With r2SCAN+rVV10, we obtain for C₁₂H₁₇IO₃ (P2₁, no. 4) an E(VB) − E(VB−1) of 0.00 eV.

Calculations on ZnH₂SBr₂ (Cmc2₁, no. 36) with r2SCAN+rVV10 yield an E(VB) − E(VB−1) of 0.10 eV.